DFT results

Compound & Symmetry & System & Functional & Result & measured \\
\hline
Ga$_{4}$NPAs$_{2}$ & P-4m2 & neutral arsenic on the phosphorus site, supercell of 32 atoms & DFT-HSE06 & theoretical largest gap near E$_{F}$ 0.700 eV; theoretical energy gap between occupied and unoccupied states 0.700 eV & - \\
TaRhCuNi3 & R3m & - & DFT-r2SCAN & bulk elastic modulus 247 GPa & - \\
15R-SiC & R3m & lithium-on-silicon substitution (site 3 of 5), 1-in-35 replacement & DFT-HSE06 & theoretical largest gap near E$_{F}$ 1.304 eV; theoretical energy gap between occupied and unoccupied states 1.010 eV; total spin moment per cell 3 Bohr magnetons; maximum local spin moment 0.381 Bohr magnetons & undoped SiC (15R, R3m): band gap = 3.0 eV (indirect) \\
HgGeSb2 & I-42d & (110) surface, 11.2 Å film & DFT-r2SCAN & electron affinity 4.41 eV & - \\